Simulation summary

With LDA, we obtain for the neutral Nbᵢ defect in β-Nb₂N (supercell of 27 atoms, under nitrogen-rich conditions) (remark: doubtful: it includes the strain energy of another functional's geometry) an E_form of 9.71 eV.

Calculations on the neutral Hᵢ defect in SiC₇ (P4̄2m) (+0.8% biaxial (001) strain, 32-atom supercell, C-rich conditions) with vdW-DF-cx (remark: doubtful: it includes the strain energy of another functional's geometry) yield an E_form of 2.62 eV.

With SevenNet-0+D3(BJ) (machine-learned potential), we obtain for the neutral V_Sn defect (site 1 of 2) in ordered Sn₀.₅Ge₀.₂₅Si₀.₂₅O₂ (Cmm2) (24-site supercell, all Δμ = 0 relative to the elemental phases) an E_form of 10.95 eV.

With optB88-vdW, we obtain for the neutral Pb_Sb defect in Pb₅Sb (R32) (supercell of 24 atoms, under lead-rich conditions) (remark: doubtful: it includes the strain energy of another functional's geometry) an E_form of 0.29 eV.